{"formula": "α-Ga2O3", "case": "(0001) slab, 6.7 Å slab", "xc": "revPBE", "electron affinity [eV]": 3.78, "expt.": "Ga2O3 (C2/m): electron affinity = 4 eV (approximate)"}
{"formula": "ScBaO2I", "sg": "Cmcm, orthorhombic", "case": "v(O)^0 defect, calculated in a cell of 30 atoms", "xc": "DFT-PBEsol", "largest shift of a host atom [Å]": 0.117}
{"formula": "AgF2", "sg": "P21/c, monoclinic", "case": "2D form, 1 monolayer", "xc": "PBE+D3(BJ)", "cleavage energy [J/m²]": 0.53}
{"formula": "ordered In0.75Ga0.25Te", "sg": "Pm, monoclinic", "case": "2D form, 2L", "xc": "DFT (LDA)", "remark": "doubtful", "electron affinity [eV]": 4.32}